{"compound": "Na₂PtS₃", "space_group": "C2/m", "method": "HSEsol", "magnetic moment per atom [μB per atom]": 0.00}
{"compound": "Y₄Co₅", "space_group": "C2/m", "method": "PBE", "maximum local magnetic moment [μ_B]": 1.48, "saturation magnetisation μ_0M_s [T]": 0.00, "magnitude of the spin polarization at the Fermi level [%]": 0.0, "lowest energy among non-FM spin configurations, referenced to FM [meV per magnetic atom]": -3}
{"compound": "HgSeS₂", "space_group": "C2", "method": "r²SCAN+rVV10", "mass density [g/cm³]": 5.89, "energy above the convex hull of competing phases [meV/atom]": 58, "E_coh [eV/atom]": 2.45}
{"compound": "HfVSi", "space_group": "Pnma", "method": "r2SCAN", "mass density [g/cm³]": 9.01, "E_coh [eV/atom]": 6.00, "DOS at the Fermi level [per eV per atom]": 0.58}
{"compound": "Sr₂Ni₃F₁₂", "space_group": "R-3", "method": "r²SCAN+U", "remark": "the magnetic order is undecided", "maximum local magnetic moment [μ_B]": 1.75, "saturation magnetisation μ_0M_s [T]": 0.21, "lowest energy among non-FM spin configurations, referenced to FM [meV per magnetic atom]": 0.0}
{"compound": "SrCu₄Sb₃", "space_group": "P4/mmm", "method": "r2SCAN", "mean atomic volume [Å3/atom]": 21.0}
{"compound": "MnReF₆", "space_group": "R-3", "method": "r²SCAN+U", "magnetic moment per atom [μB per atom]": 0.25}
{"compound": "β-ZrNCl", "method": "r²SCAN+D4", "magnetic moment per atom [μB per atom]": 0.00}